Calculated properties

* InGaZnO$_{4}$ in a low-density amorphous state at 5.24 g/cm³, O atom (of a hydroxyl; neighbours Zn at 1.97 Å (which has 4 O), In at 2.22 Å (5 O), In at 2.46 Å (3 O); H at 0.975 Å; 0.97 Å from the defect) at interstitial H (charge -1; as a hydroxyl; nearest metals Zn at 2.5 Å, In at 2.5 Å, In at 2.6 Å, Zn at 2.6 Å and In at 3.6 Å): HSE06 on r2SCAN geometries (remark: such values missed their lab check; a learned potential made the glass; metals trap two of the electrons, and in HSE06 such forms are almost never as stable as charge +1; includes a lasting rearrangement of the glass) ¹⁷O quadrupole coupling constant (C_Q) -5.08 MHz, η (EFG) 0.85